DFT results

According to r2SCAN, A-type thulium oxyorthosilicate (at 300 K) has a force from third-order IFCs as % of that from second-order IFCs at classical thermal displacements of 13, a percentage contribution of four-phonon processes to the scattering of heat-carrying phonons of 6 and a tunnelling contribution as a percentage of thermal conductivity of 12.

According to r2SCAN+U, Ag₂NiO₂ (space group R3̄m, no. 166) (remark: without LO-TO splitting) has a maximum zone-center phonon frequency (no LO-TO splitting) of 424 cm^-1.

At the r2SCAN with spin–orbit coupling level, hole carriers in Ca₂GeS₄ (space group Pnma, no. 62) shows a Seebeck coefficient at 300 K and a carrier concentration of 1e+18 cm⁻³ of 669 μV/K, a Seebeck coefficient at 300 K and a carrier concentration of 1e+19 cm⁻³ of 471 μV/K, a Seebeck coefficient at 300 K and a carrier concentration of 1e+20 cm⁻³ of 275 μV/K and a Seebeck coefficient at 300 K and a carrier concentration of 1e+21 cm⁻³ of 89 μV/K.

At the r2SCAN with spin–orbit coupling level, holes in Cu2CdSnTeSe3 (space group Cm) (remark: The undoped crystal's own electrons and holes change the coefficient by 10 μV/K or more up to 10¹⁹ per cm³ at 300 K, up to 10²⁰ at 600 K and up to 10²⁰ at 900 K, and the second set's often at heavier doping and lower temperature too. Those values, of which some even have their sign reversed, hang on the gap, and on giving electrons and holes the same relaxation time. r2SCAN usually makes a gap too narrow. HSE06 gives these bands a gap of 0.53 eV) shows a maximum S²σ/τ at 300 K of 9.9 ×10¹⁰ W/(m K² s), a maximum S²σ/τ at 600 K of 33 ×10¹⁰ W/(m K² s) and a maximum S²σ/τ at 900 K of 56 ×10¹⁰ W/(m K² s).

According to r2SCAN, Heusler TmPd₂In has an ω_p of 6.2 eV, an rms Fermi velocity of 0.78 ×10⁶ m/s, a spin-summed Fermi-level DOS of 0.45 per eV per atom, an Eliashberg coupling constant λ of 0.51, a transport electron-phonon coupling constant of 0.58 and a median phonon energy weighted by α_tr²F(ω)/ω of 7.8 meV.

At the r2SCAN+U level, CoNb2O6 (space group Pbcn) (at 600 K) shows a lattice thermal conductivity of 3.1 W/m-K, a lattice thermal conductivity κ_l in the absence of isotopic disorder of 3.1 W/m-K, a lattice thermal conductivity at a grain size of 100 nm of 2.7 W/m-K, a lattice contribution to the thermal diffusivity of 0.92 mm²/s, a C_V of 3.35 MJ/(m³ K) and an anharmonic phonon linewidth as a percentage of phonon frequency (weighted by heat capacity) of 4.6.

At the r2SCAN with spin–orbit coupling level, holes in HfTiO4 (space group Cmmm) shows a Seebeck coefficient at 900 K and a carrier concentration of 1e+18 cm⁻³ of 728 μV/K, a Seebeck coefficient at 900 K and a carrier concentration of 1e+19 cm⁻³ of 530 μV/K, a Seebeck coefficient at 900 K and a carrier concentration of 1e+20 cm⁻³ of 334 μV/K and a Seebeck coefficient at 900 K and a carrier concentration of 1e+21 cm⁻³ of 157 μV/K.

At the r2SCAN level, K2Hf2O5 (space group Pnna) shows a √⟨u²⟩ per Cartesian component for K at 0 K of 0.063 angstrom, a √⟨u²⟩ per Cartesian component for Hf at 0 K of 0.029 angstrom and a √⟨u²⟩ per Cartesian component for O at 0 K of 0.057 angstrom.

According to r2SCAN and r2SCAN+rVV10, cyclopentadienylcesium (space group Pnma, no. 62) has an ω_LO,max of 3215 cm^-1.

At the r2SCAN level, Cs3Rh2F9 (space group P63/mmc) shows a maximum phonon wavenumber of 596 cm^-1, a mean phonon frequency of 235 cm^-1, a θ_D (from mean phonon frequency) of 450 K, a largest phonon band gap of 98 cm^-1, a zero-point energy of 43.6 meV per atom and a mass-specific isochoric heat capacity at 298 K of 0.390 J/(g K).

At the r2SCAN level, SrMg₂CrN₄ (space group Pmn2₁, no. 31) shows a piezoelectric stress coefficient e_33 maximized over crystal orientation of 0.67 C/m², a longitudinal d_max of 6.4 pC/N, a maximum shear piezoelectric coefficient d of 23.1 pC/N, a magnitude of the hydrostatic piezoelectric coefficient d_h of 1.6 pC/N, a maximum longitudinal piezoelectric voltage coefficient of 53.4 mV m/N and a (k_t²)_max of 1.9 %.

According to r2SCAN and r2SCAN+rVV10, MgZnTe₂ (space group Pmn2₁, no. 31) has an optical dielectric constant of 6.21, an ionic permittivity of 2.45, a refractive index n of 2.49, a linear birefringence of 0.050, a R (below E_g) of 0.183 and an electronic polarisability of 18.6 Å³ per formula unit.

At the r2SCAN with spin–orbit coupling level, n-type carriers in beryllium hypophosphite (space group P4₁2₁2, no. 92) shows a Seebeck coefficient at 900 K and a carrier concentration of 1e+18 cm⁻³ of -812 μV/K, a Seebeck coefficient at 900 K and a carrier concentration of 1e+19 cm⁻³ of -614 μV/K, a Seebeck coefficient at 900 K and a carrier concentration of 1e+20 cm⁻³ of -415 μV/K and a Seebeck coefficient at 900 K and a carrier concentration of 1e+21 cm⁻³ of -218 μV/K.

At the r2SCAN level, CuAl₃P₂Se₂ (space group P4̄m2, no. 115) shows an optical dielectric constant of 7.16, an ionic permittivity of 2.02, a refractive index n of 2.68, a linear birefringence of 0.059, a R (below E_g) of 0.208 and an electronic polarisability of 27.1 Å³ per formula unit.

At the r2SCAN+rVV10 and HSE06 level, Cs₄Fe₂S₅ (space group P1̄, no. 2) shows an ω_LO,max of 388 cm^-1.

At the r2SCAN level, Ca2Mg(BO3)2 (space group C2/m) (at 600 K) shows a frequency at 50% cumulative lattice thermal conductivity of 109 cm^-1 and a frequency at 90% cumulative lattice thermal conductivity of 404 cm^-1.

At the r2SCAN level, Ba₄O₃F₂ (space group C2/m, no. 12) shows a maximum phonon wavenumber of 411 cm^-1, a highest zone-center longitudinal optical phonon frequency of 411 cm^-1, a mean phonon frequency of 172 cm^-1, a θ_D (from mean phonon frequency) of 330 K, a largest phonon band gap of 0 cm^-1 and a zero-point energy of 32.0 meV per atom.

At the r2SCAN level, Zr₅Sn₃ (space group P6₃/mcm, no. 193) shows a % change in a per 1% change in cell volume of 0.31 and a relative change in cell parameter c (%) for a relative volume change of 1% of 0.39.

At the r2SCAN with spin–orbit coupling level, Ru₂HfSi (space group Fm3̄m, no. 225) (remark: The undoped crystal's own electrons and holes change the coefficient by 10 μV/K or more up to 10¹⁹ per cm³ at 600 K and up to 10¹⁹ at 900 K, and the second set's often at heavier doping and lower temperature too. Those values hang on the gap, and on giving electrons and holes the same relaxation time. HSE06 gives these bands a gap of 0.80 eV) shows an intrinsic S at 300 K of 261 μV/K, an intrinsic S at 600 K of 136 μV/K and an intrinsic S at 900 K of 106 μV/K.

At the r2SCAN level, NbMnP (space group Pnma) shows a phonon free energy at 50 K of 46 meV per atom, a phonon free energy at 100 K of 45 meV per atom, a phonon free energy at 200 K of 34 meV per atom, a phonon free energy at 298 K of 13 meV per atom, a phonon free energy at 600 K of -90 meV per atom and a phonon free energy at 1000 K of -285 meV per atom.

According to r2SCAN, Ag2MgSnS4 (space group I-4) has a √⟨u²⟩ per Cartesian component for Ag at 298 K of 0.185 angstrom, a √⟨u²⟩ per Cartesian component for Mg at 298 K of 0.130 angstrom, a √⟨u²⟩ per Cartesian component for Sn at 298 K of 0.112 angstrom and a √⟨u²⟩ per Cartesian component for S at 298 K of 0.129 angstrom.

According to r2SCAN, SmRhO3 (space group Pnma) (at 300 K) has a force from third-order IFCs as % of that from second-order IFCs at classical thermal displacements of 16, a percentage contribution of four-phonon processes to the scattering of heat-carrying phonons of 10 and a tunnelling contribution as a percentage of thermal conductivity of 4.

According to r2SCAN, tellurium dioxide (space group Fdd2, no. 43) has a frequency ω of the strongest infrared-active mode of 270 cm^-1, an intensity of the strongest IR band of 1300 km/mol, a total infrared absorption intensity of 3139 km/mol and an ω_LO,max of 749 cm^-1.

According to r2SCAN, CsC₁₀ (space group Im3̄, no. 204) (at 300 K) has a median phonon MFP for thermal transport of 21 nm, a median phonon group velocity (heat-carrying modes) of 1.4 km s⁻¹ and a median lifetime of heat-carrying phonons of 16 ps.